Simulation summary

crystal, space group, case, method, result, experiment
intermetallic CoNiAl₂, "Fm3̄m, #225", -, DFT-PBE, density 5.97 g/cm³; energy above competing phases 29 meV/atom; cohesive energy 4.75 eV/atom; states at Fermi level 0.61 per eV per atom, -
SmTmO2Cl2, Pmma, -, DFT-PBE, volume 17.4 Å³ per atom, -
vanadium carbide V₂C, "P3̄m1, #164", -, DFT (r2SCAN), theoretical band gap 0.00 eV, "VC0.5 (alloy, orthorhombic, Pbcn): band gap 0 eV (a metal, no gap)"
As4 Os3 Sb2, "P2₁/c, #14", treated as non-magnetic, DFT (r2SCAN), density 11.06 g/cm³; cohesive energy 4.72 eV/atom, -
rubidium bismuth arsenide Rb₄BiAs₃, "C222₁, #20", -, r2SCAN+rVV10, density 4.40 g/cm³; energy above competing phases 11 meV/atom; cohesive energy 2.42 eV/atom, -
titanium arsenide Ti₅As₆, "P3̄m1, #164", -, "a learned potential, on a structure that the potential relaxed and DFT didn't", "volume by a learned potential, on a structure that it relaxed and DFT didn't 18.26 Å³ per atom; formation energy by a learned potential, on a structure that it relaxed and DFT didn't -0.787 eV per atom; energy above rivals by a learned potential, on a structure that it relaxed and DFT didn't 114 meV per atom", -
Sr, "Fm3̄m, #225", treated as non-magnetic, r2SCAN+D3, density 2.62 g/cm³; states at Fermi level 1.51 per eV per atom, Sr (Fm-3m): density 2.63 g/cm³ (near STP)
tantalum manganese silicide TaMnSi, "Pnma, #62", -, DFT (r2SCAN), largest atomic moment 2.24 μB; magnetisation 0.58 T; size of the spin polarisation at Fermi level 31 %; lead of parallel spins over the best other order 41.4 meV per magnetic atom, -